RaCm$_2$F$_8$ (No. 12) / r2SCAN / sizes of spin moments (with spin-orbit coupling, Cm): 6.26 μB
Co$_2$Rh$_4$Ir$_5$ (No. 12) / r2SCAN / sizes of spin moments (with spin-orbit coupling, Co): 2.05 μB